formula & space group & functional & remark & mixing energy relative to IrGe and IrPb in the Pnma structure [meV/atom] \\
\hline
monoclinic PbIr₄Ge₃ & Pm & PET-OMAD-S (machine-learned potential) & doubtful: the cell and its end members may not have kept one structure & 54.60 \\
Ir4Pb3Ge & Pmm2 & DFT-r2SCAN & doubtful: the cell and its end members may not have kept one structure & 55.73 \\